optB88-vdW gives the (111) surface of ceria (CeO2) (Fm-3m) (6.2 Å film) (remark: doubtful: it includes the strain energy of another functional's geometry) a surface energy σ of 0.9 J/m2. Experimentally, CeO2 (Fm-3m) has a mean surface energy of 1.16 J/m² (surface enthalpy, anhydrous surface, averaged over facets, calorimetry on nanoparticles). DFT-LDA gives a (110) slab of CoIrGe2 (P4/mmm, #123) (6.2 Å film) (remark: doubtful: it includes the strain energy of another functional's geometry) a surface energy σ of 1.2 J/m2. r2SCAN+SOC gives a (100) slab of Ga2RuCa (Pnma, #62) (3.7 Å film) a surface energy σ of 1.3 J/m2. HSE06 hybrid DFT gives the (010) surface of Sc6ZnAl5 (Cmmm) (14.2 Å film) (remark: doubtful: it includes the strain energy of another functional's geometry) a surface energy σ of 1.4 J/m2. HSE06 hybrid DFT gives a (10-11) slab of Co2Sb3 (R-3c, #167) (5.2 Å film) (remark: doubtful: it includes the strain energy of another functional's geometry) a surface energy σ of 1.2 J/m2. DFT-LDA predicts that a (10-10) slab of VCaGe3 (P6_3/mmc, #194) (21.3 Å film) (remark: doubtful: it includes the strain energy of another functional's geometry) has a surface energy σ of 1.2 J/m2. DFT (PBEsol) predicts that a (100) slab of GaInPd2Ca (P4/nmm, #129) (8.7 Å film) has a surface energy σ of 1.0 J/m2. DFT (PBEsol) gives the (100) surface of Ta4Rh5 (I4/mmm) (4.2 Å film) a surface energy σ of 3.1 J/m2. HSE06 hybrid DFT gives a (001) slab of Ni8PtCo2 (C2/m, #12) (10.7 Å film) (remark: doubtful: it includes the strain energy of another functional's geometry) a surface energy σ of 1.5 J/m2. HSE06 hybrid DFT gives a (11-20) slab of GaNiMgSr (R3m, #160) (8.5 Å film) (remark: doubtful: it includes the strain energy of another functional's geometry) a surface energy σ of 0.8 J/m2. DFT (PBEsol) predicts that a (100) slab of Rh2Mg2Si (P4/mbm, #127) (12.1 Å film) has a surface energy σ of 2.0 J/m2. EAM (force field) gives a (110) slab of Pd3CoFe2 (P4/mmm, #123) (7.5 Å film) a surface energy σ of 1.7 J/m2.